compound	case	method	remark	ΔETS (vs. separated reactants) [eV]	ΔE‡ (from the adsorbed state) [eV]	shift of the transition-state energy by the inhibitor, inhibited less uninhibited surface, each at its best site [eV]	ΔE, separated reactants → adsorbed products [eV]	energy of the separated products relative to the separated reactants [eV]
amorphous SiO2 dried to 1.4 free OH per nm², with strained Si atoms exposed	reaction O-H* + HfCl4 → O-HfCl3* + HCl at a full inhibitor layer of aniline (bound by aniline → C6H6N* + H*; 1.4 per nm²), less one molecule per cell,, 1.45 nm² supercell	HSE06-D3(BJ)//r2SCAN+rVV10	not checked against measurements; one patch of a glass that a learned potential made; the slab has a lower form	-0.25	1.26	0.16	-0.87	-0.34